Within DFT (LDA), cubic MgCdCu$_2$ (space group Fm$\bar{3}$m) is found to have a volume of 14.5 Å³ per atom.